Computed values

When tetrakis(dimethylamido)hafnium adsorbed on a full inhibitor layer of 1,3-diisopropylimidazol-2-ylidene (bound by IiPr + H* → C9H17N2*; 0.7 per nm²) on amorphous SiO₂ surface bearing 4.1 OH groups per nm² (1.45 nm² slab cell, gas phase at 10 Pa) is calculated with transition-state theory on optB88-vdW//r2SCAN+rVV10 (remark: not checked against measurements; one patch of a glass that a learned potential made; the slab has a lower form; with estimated vibrations), the log10 of the equilibrium fractional coverage by the intact molecule at 250 °C, ignoring reactions is -3.8.